At the DFT-r2SCAN level, Fe substituting for Zr in ZrGeO4 (C2/c) (1 in 4) shows a net spin magnetic moment per cell of 4.059 μB and a largest single-site spin moment (m_max) of 3.773 μB. According to PBEsol+D3, carbon replacing oxygen (site 3 of 4) in monocalcium aluminate (P2₁/m, No. 11) (12.5% C substitution) has a net spin magnetic moment per cell of 2 μB and a largest single-site spin moment (m_max) of 1.483 μB. According to DFT-r2SCAN, tantalum replacing scandium (next to 8 Co) in Sc₄RuCo₃ (P4/mmm, No. 123) (1/16 substitution) (remark: doubtful) has a net spin magnetic moment per cell of 3.662 μB. According to LAK, a neutral Zr vacancy in HfZrO4 (I41/amd) (24-atom cell) has a net spin magnetic moment per cell of 4 μB and a largest single-site spin moment (m_max) of 0.447 μB. At the MS1 level, a neutral Ga vacancy in NbGaF6 (R-3) (32-atom cell) (remark: doubtful) shows a net spin magnetic moment per cell of 1 μB and a largest single-site spin moment (m_max) of 0.183 μB. According to BEEF-vdW, tungsten replacing vanadium in sulvanite-type copper vanadium telluride (1/4 substitution) has a net spin magnetic moment per cell of 1.001 μB and a largest single-site spin moment (m_max) of 0.410 μB. At the DFT-PBEsol level, zinc replacing scandium (site 1 of 3) in InSc₃O₆ (Cm, No. 8) (16.7% Zn substitution) shows a net spin magnetic moment per cell of 1 μB and a largest single-site spin moment (m_max) of 0.193 μB. According to DFT-PBEsol, F substituting for O in Ca4IrO6 (R-3c) (1 in 24) has a net spin magnetic moment per cell of 3 μB and a largest single-site spin moment (m_max) of 0.425 μB. At the LAK level, phosphorus replacing tellurium (next to 1 Bi and 5 Sb) in a sheet of BiSb₃Se₄Te₂ (1/4 substitution) (remark: doubtful) shows a net spin magnetic moment per cell of 0.333 μB and a largest single-site spin moment (m_max) of 0.064 μB. At the r²SCAN+rVV10 level, sodium replacing zirconium in monoclinic zirconia (1/8 substitution) shows a net spin magnetic moment per cell of 3 μB and a largest single-site spin moment (m_max) of 0.803 μB. At the r²SCAN+D3(BJ) level, vanadium replacing scandium (site 1 of 2) in scandium(III) sulfide (Fddd, No. 70) (1/16 substitution) shows a net spin magnetic moment per cell of 2 μB and a largest single-site spin moment (m_max) of 1.770 μB. According to DFT-r2SCAN, cobalt replacing copper in orthorhombic copper germanate (Pmma, No. 51) (1/6 substitution) (remark: not the ground state) has a net spin magnetic moment per cell of 8 μB and a largest single-site spin moment (m_max) of 2.606 μB.